Calculated properties

Formula & Space group & Case & Method & VBM depth below vacuum [eV] \\
\hline
orthorhombic TaLaO₄(110) surface & - & slab thickness = 7.6 Å & DFT (r2SCAN) & 5.97 \\
TaTi₂O₆ (tantalum titanium oxide) & P3̄1m, trigonal & (112̄0) face, slab thickness = 5.0 Å & PBEsol+SOC & 4.35 \\